Within PBEsol, rhombohedral ZrMoC$_{2}$ [R3m] (remark: without LO-TO splitting) is found to have a top zone-centre optical mode of 706 cm^-1.

Within rev-vdW-DF2, tetragonal RhAl$_{3}$ [P4/nmm] is found to have a volume per atom of 15 Å^3/atom.

Within PBEsol+DMFT, ZnMn4S2Te3 [R3m] is found to have a theoretical E$_{gap}$ of 1.8 eV.

Ta2Nb2CN [P3m1] (+2% biaxial strain in the (0001) plane) was studied in PET-MAD-S 1.6 (machine-learned potential), where its lowest zone-centre optic mode frequency (negative when imaginary) equals 48.34 cm^-1.

Within optB88-vdW, trigonal Hf$_{2}$SnSe$_{6}$ [P$\bar{3}$m1] is found to have a lowest zone-centre optic mode frequency (negative when imaginary) of 16.84 cm^-1.

Ag2Cu2TiTe4 [I-42m] was studied in r²SCAN, where its lowest zone-centre optic mode frequency (negative when imaginary) equals 45.13 cm^-1.

Within PET-OMat-S+D3(BJ) (machine-learned potential), monoclinic Bi$_{2}$Se$_{2}$IBr [Pm] is found to have a highest phonon frequency at q = 0 for the cell used in the calculation of 178.2 cm^-1 and a ΔH$_{mix}$ relative to BiSeI (P21/m) and BiSeBr (P21/m) of 0.675 meV per atom.

Within HSE06, orthorhombic PtNiGeSi [Pmm2] (under an applied pressure of 2.5 GPa) is found to have a volume per atom of 14 Å^3/atom.